Q: What does r²SCAN+U+rVV10 shifted to the HSE06 gap give for Cs$_2$TlTiCl$_6$ (P$\bar{1}$, No. 2)?
A: The principal index of refraction at λ = 589 nm with vibration direction 28° from c is 1.84, the n(589 nm) at 37° from the a axis is 1.85 and the n(589 nm) at 57° from the b axis is 1.86.